Simulation summary

r²SCAN+rVV10 gives the etch step (*O)Si(CH3)3 + HF(g) + NH3(g) → *OH + NH3(g) + SiF(CH3)3(g) (HF breaking the last Si-O back bond, with NH3 as the proton's relay) on α-cristobalite SiO2(101) slab terminated by 4.9 single Si–OH groups per nm² of surface (cell area 1.63 nm²) (remark: not checked against measurements) a co-adsorption energy of both molecules before reaction (negative if bound) of -1.64 eV and a reaction energy (from the separated reactants to the separated products, at the best site found) of -0.16 eV.

HSE06-D3(BJ)//r²SCAN+rVV10 gives the etch step (*Si)2(*SiH)Si(OH) + H2O(g) + H2O(g) → (*Si)2Si(OH)2 + *SiH2 + H2O(g) (H2O breaking the Si-Si dimer bond, with a second H2O as the proton's relay) on Si(100)-(2×1), with one H on each dimer atom (1.18 nm² cell) (remark: not checked against measurements) a co-adsorption energy of both molecules before reaction (negative if bound) of -0.84 eV, a reaction energy (from the separated reactants to the separated products) of -0.95 eV, a reaction energy (from the separated reactants to the adsorbed products, before desorption) of -1.20 eV and a desorption energy of the gaseous product of 0.25 eV.